Simulation summary

HSE06 run on AuIn8Y2 in #123 finished: DOS near EF (about ±0.4 eV) = 0.356 states/eV per atom
PBEsol run on AsCoFeLaN in #36 finished: density = 8.139 g/cm³, average distance from each atom to its closest neighbor = 2.065 Å, a = 3.793 Å, b lattice parameter = 10.79 Å, c-axis lattice parameter = 6.834 Å, avg. NN distance (Co) = 1.805 Å
HSE06 run on AlNi6Te2 in #8, neutral Te self-interstitial (Te(i)), 36-atom cell, from the pure elements (remark: doubtful: it includes the strain energy of another functional's geometry) finished: formation energy E_f = 1.9 eV
HSE06 run on gadolinium monosilicide (GdSi), (010)-oriented slab, about 8 Å thick, with Zr for the outermost Gd finished: work function = 4.1 eV
HSE06 run on Au3BaTl3 in #59 finished: heat of formation = -0.3 eV per atom
TM run on AuCuGe2La in #119, (100) slab, 4.3 Å film (remark: doubtful: it includes the strain energy of another functional's geometry) finished: surface energy γ = 1.4 J m-2
r2SCAN run on HfNiPd in #107, (110) slab, 6.9 Å film finished: DOS near EF (about ±0.2 eV) = 0.599 states/eV per atom
PBEsol+SOC run on GeMnSc in #139, (001) slab, 13.4 Å film finished: work function = 3.4 eV
r2SCAN run on La2MgZn in #225, (110) slab, 13.4 Å film finished: surface energy γ = 0.8 J m-2
r2SCAN+D3(BJ) run on InAlTe2S in Cm finished: bulk modulus B0 = 28 GPa
MACE-MPA-0 (machine-learned potential) run on URuSn in P31m, Al substituting for Sn, 1 in 9 finished: substitution energy E_sub = -0.2 eV
HISS run on Cd3Se2Te in Imm2, (010) surface, 6.6 Å film finished: calculated Eg = 2.3 eV
BEEF-vdW run on Sr2AgPdNi7Au in P-6m2 (remark: doubtful: it includes the strain energy of another functional's geometry) finished: heat of formation = -0.1 eV per atom
OFR2 run on A15 IrV3 finished: DOS near EF (about ±0.4 eV) = 0.784 states/eV per atom
r2SCAN run on AlLa2Si in #26, neutral Al vacancy defect (Vac(Al)), 32-atom cell finished: maximum host-atom displacement = 0.135 Å
optB88-vdW run on CoCu2Ni in #166, (11-20) slab, 7.4 Å film (remark: doubtful: it includes the strain energy of another functional's geometry) finished: surface energy γ = 2.4 J m-2